PBEsol on r²SCAN+rVV10 geometries gives a free-standing (001) film of 4 cation layers cut from polar orthorhombic (Pca21) HfO2 (polar axis c, with 2 × (O replaced by 2 F) on each face per 26 Å² cell, faces named by its polarization as cut) (remark: not checked against measurements) a relative energy of the parent bulk polymorph, referenced to bulk monoclinic P21/c of 60.0 meV per cation.

r²SCAN on r²SCAN+rVV10 geometries predicts that a C atom (bonded to H, N and 2 C; C-N 1.48 Å, C-C 1.52 to 1.53 Å) of intact adsorbed SiH3(NiPr2) on bare Ru(0001) (coverage 0.99 per nm²) (remark: at best metastable, as a reacted form is lower) has a ground-state Bader charge of C of 0.37 e, a final-state Bader charge of C, including the core-hole charge of -0.71 e and a screening electrons gained by the adsorbate with the core hole (Bader count, which overstates charge transfer) of 0.42.

rev-vdW-DF2//r²SCAN+rVV10 gives the reaction Ga(hfac)2* + F* → Ga vacancy + GaF(hfac)2(g) at a top Ga atom (originally bonded to 3 F and 2 O) on fluorinated β-Ga2O3(010) with 11.6 F/nm² (1.37 nm² cell) (remark: not checked against measurements; a state may be metastable; the surface is metastable, as it has a lower form) a ΔE_des of the etch product of 3.02 eV.

LDA predicts that Sn-doped tetragonal Hf0.5Zr0.5O2 (P42/nmc) with 6.25% of the cation sites substituted (stress-free, one quasi-random Hf15Zr15Sn2O64 cell) (remark: not checked against measurements) has a direction-averaged optical permittivity of 5.39.

r²SCAN-D4//ωB97X-D3(BJ) gives the gas-phase dissociative ionization e⁻ + SbH2(SMe) → SbH2 + SMe⁺ + 2 e⁻ (remark: not checked against measurements) a thermochemical threshold E_th(0 K) of 11.35 eV.

rev-vdW-DF2 predicts that CH3CH(CH3)O adsorbed on Mo(110) (remark: this method missed its lab check) has a ΔE_form with CH4, H2O and H2 gases as the energy reference of 0.23 eV.

r²SCAN+rVV10 predicts that the etch step (*Ge)2(*GeH)GeH + HF(g) + H2O(g) → (*Ge)(*GeH)GeHF + *GeH + H2O(g) (HF breaking the Ge-Ge back bond, with H2O as the proton's relay) on Ge(100)-(2×1), with one H on each dimer atom (1.28 nm² cell) has a change in surface-normal dipole per cell at the TS vs. the pre-reaction surface (outward positive) of 0.04 e Å, a Hirshfeld partial charge on the reacting fluorine in the transition state of -0.20 e, a Hirshfeld partial charge on the reacting oxygen in the transition state of -0.12 e and a shift in the out-of-plane dipole per cell relative to the pre-step surface (positive toward vacuum, after reaction and loss of any volatile product) of -0.18 e Å.

one-shot HSE06 on r²SCAN+rVV10 orbitals and geometries gives a freestanding (112)-oriented tetragonal ZrO2 (P42/nmc) thin film with a thickness of 8 cation layers (indexed on a 3.6 × 3.6 × 5.2 Å cell, with 1 × (O replaced by NH) on each face per 37 Å² cell) (remark: not checked against measurements; it may have no barrier to the lower form; only metastable) a surface energy σ (mean of both faces, relative to the crystal and free NH3 and H2O at 0 K) of 1.99 J/m^2, a formation energy relative to bulk monoclinic P21/c and gas-phase NH3 and H2O at 0 K of 671.1 meV per cation and a reaction energy ΔE per replacement of O with NH on the pristine film, consuming NH3 and releasing H2O (negative if favourable) of 0.890 eV.